DFT results

Cd2NiC10N4O8H14Cl4 (P-1); LDA; maximum local spin moment 1.504 μ_B
monoclinic KGeVCl6 (C2), ferromagnetic alignment; SCAN0; maximum local spin moment 1.900 μ_B
monoclinic C3H3BrN2Se3 (P2_1/m); HSE06+D3; mean atomic volume 18.8 Å3/atom
tetragonal Ba3SrNi2Sb2O12 (P-4m2); PBEsol; mean atomic volume 12.5 Å3/atom
trigonal PbCdZnSe3 (P3m1); AM05; E_form -0.44 eV per atom
rhombohedral IrSn (R-3m); HSEsol; DOS near EF (about ±0.2 eV) 0.364 states/eV per atom; avg. Fermi velocity vF 7.857 10⁵ m/s
tetragonal SrLaRu2Ge2 (P4mm); MACE-MPA-0 (machine-learned potential); mean atomic volume 22.9 Å3/atom
Ba2SrBr6 (P-62m); vdW-DF3-opt2 (remark: without LO-TO splitting); top zone-centre optical mode 146 cm^-1
rhombohedral SnGe4S3Te2 (R3m), +0.8% (0001) biaxial strain; LDA (remark: doubtful: it relaxed to a cell whose proportions differ from the given one's by over 8%); mean atomic volume 23.0 Å3/atom
tetragonal HfMn2Hg3 (P4/mmm); MACE-MPA-0 (machine-learned potential); mean atomic volume 19.1 Å3/atom
monoclinic Ga8Te5Se3 (Pm), Pm-ordered, unlike-pair fraction 19%; B3PW91 (remark: doubtful: it includes the strain energy of another functional's geometry); total energy with respect to the Pm configuration with 36% unlike-atom pairs 0.741 meV per atom
rhombohedral MgZnSe2 (R3m), +2.4% (10-10) biaxial strain; r2SCAN; mean atomic volume 25.1 Å3/atom
trigonal Hf4S4Se3Te (P3m1); rev-vdW-DF2; DOS near EF (about ±0.4 eV) 0.191 states/eV per atom
monoclinic Ba2GeF8 (C2/m); HSE06; calculated smallest direct gap 7.449 eV
rhombohedral Ni3Cu4 (R3m); EAM (force field); Hill shear modulus 68.42 GPa; E_VRH 176.4 GPa; elastic stiffness constant C11 258.7 GPa; elastic stiffness constant C12 95.15 GPa; elastic stiffness constant C13 71.39 GPa; elastic stiffness constant C33 263.2 GPa
CoPtCu6 (P-6m2), on the lattice of CoPtNi6; r2SCAN; elastic stiffness constant C13 157.6 GPa; elastic stiffness constant C33 390.4 GPa; elastic stiffness constant C44 54.88 GPa; maximum local spin moment 1.859 μ_B; Poisson's ratio (Hill) 0.376; vL (polycrystal) 5.305 km s⁻¹
monoclinic LaMoO4 (C2/c); r2SCAN; E_form -2.94 eV per atom
orthorhombic Sc2LiAgTe4 (Ima2); r²SCAN0; calculated smallest direct gap 1.961 eV
hexagonal Hf3Zr3RuBi2 (P-62m); r2SCAN; E_form -0.43 eV per atom
hexagonal NbCo2 (P6_3/mmc), (0001) biaxial strain, ε∥ = +1.6%, ε⊥ = 0; PBEsol; DOS near EF (about ±0.4 eV) 1.484 states/eV per atom; spin polarisation in the vicinity of the Fermi level -8.45 %; maximum local spin moment 0.892 μ_B; strain energy Es 10.06 meV per atom; average in-plane normal stress (+ tensile, − compressive) 8.185 GPa
trigonal Mg2Cd6S5Se3 (P3m1); PBEsol; mean atomic volume 25.5 Å3/atom
orthorhombic Li2MgBr4 (Cmmm), uniaxially strained by -0.8% along [010]; LDA; calculated smallest direct gap 4.462 eV
Hf3ZrO8 (P-4m2), -1% biaxial strain in the (110) plane; PBEsol; relative change in the (110) interplanar spacing 0.405 %
ZrCr2Ge2 (I4/mmm), at 7.5 GPa; r²SCAN+rVV10; calculated bandgap energy 0.00 eV